langasite Ba3Co3(TeO6)(PO4)2 by r2SCAN+U → effective mass of holes in the c direction 23 m_e
C12H15Cl3NO5P [P21] by HSE06 hybrid DFT → calculated minimum direct band gap 5.23 eV, calculated band-gap energy (incl. SOC) 5.20 eV
Y-Mg-Ni compound YMg3Ni2 [C2/m] by r2SCAN meta-GGA → DOS at the Fermi level 0.53 per eV per atom
TlIrH2Cl8 [P-1] by r2SCAN+rVV10 → density of states effective mass for electrons 7.0 m_e, effective density of states in the conduction band at 300 K 4.7e+20 cm⁻³, energy separation to the next conduction band 1.06 eV, valence-band hole effective mass 3.6 m_e, density of states effective mass of holes 5.6 m_e, 300 K effective density of valence-band states N_V 3.3e+20 cm⁻³
Pr2WN4 [Fddd] by r2SCAN shifted to the HSE06 gap → index of refraction along a at a wavelength of 589 nm 2.70, refractive index n_b at 589 nm 2.78, refractive index at 589 nm for light polarized along c 2.66
LiNO2·H2O [P2_1/c] by r2SCAN+rVV10 → CBM effective mass 8.40 m_e
La-Zn-Ga compound La3Zn7Ga4 [C2/m] by r2SCAN meta-GGA → avg. Bader charge (La) 1.40 e, avg. Bader charge (Zn) -0.27 e, avg. Bader charge (Ga) -0.58 e
Y-Zn-Al compound YZnAl4 [Cmcm] by r2SCAN meta-GGA → enthalpy of formation -0.3 eV/atom